OFR2 predicts that TaWNi₁₂Ga₂ (space group I4/mmm) (remark: doubtful: it includes the strain energy of another functional's geometry) has a ΔH_f of -0.29 eV atom⁻¹. PBEsol predicts that a (010) slab of Ba₃Cu₂O₅ (~8 Å thick, indexed on the ordered crystal's axes, outermost Ba replaced by Ca) has a max. atomic spin moment m_s of 0.262 μB. optB88-vdW gives Cu₇Ag (space group P6̄m2) a ΔH_f of 0.07 eV atom⁻¹. r²SCAN+rVV10 predicts that Cr substituting for Fe (Cr_Fe) in βII-Li₂FeSiO₄ (1 out of 4) has a substitutional energy of -0.43 eV.